Simulation summary

crystal & symmetry & method & result \\
\hline
Na2TiO3 & Cmc21, orthorhombic & PBEsol & volume 14.6 Å³/atom \\
Rh3Hg2P & P4132, cubic & PBEsol & volume 15.5 Å³/atom \\
AgAuSc2O4 & Pmmn, orthorhombic & r2SCAN & volume 13.8 Å³/atom \\
NaTl4In5Se10 & I4/mcm & r²SCAN+rVV10 & formation energy -0.72 eV/atom \\
Sr3Ni2GeSi3O15 & Cc, monoclinic & r2SCAN & net magnetic moment 0.05 μB/atom \\
LaRhAsO & P4/nmm & r2SCAN & bulk modulus 97 GPa \\
Li5AlF8 & P63mc & a search for hops corrected in HSE06 (with a learned potential, which alone relaxed some or all structures) & migration barrier for Li by vacancies in all three directions, by HSE06 0.78 eV \\
MgZrS2 & P63/mmc, hexagonal & DD-RSH-CAM with spin-orbit coupling & calculated band gap 0.69 eV \\
CaTi2O5 & Cmcm, orthorhombic & HSE06 & calculated least direct gap 4.44 eV \\
OsSiTe & Pmn21, orthorhombic & r²SCAN+rVV10 & net magnetic moment 0.00 μB/atom \\
BeAl2SiO6 & Cmcm, orthorhombic & r2SCAN & net magnetic moment 0.00 μB/atom \\
CrTiTaO6 & P42nm, tetragonal & r²SCAN+U & shear modulus 114 GPa; Young's modulus 295 GPa \\